{"formula": "rutile GeO2", "sg": "P42/mnm", "case": "Cr on Ge's site, charge +1, spin 1/2, about D2h symmetry, nucleus: Ge with 6 O at 1.86 to 1.90 Å, 2.89 Å from the atom with the most spin, mean of 2 alike", "xc": "r2SCAN on HSE06 geometries", "e²qQ/h of ⁷³Ge [MHz]": 13.7, "spin density integrated over the atom's Voronoi cell [electrons]": 0.013}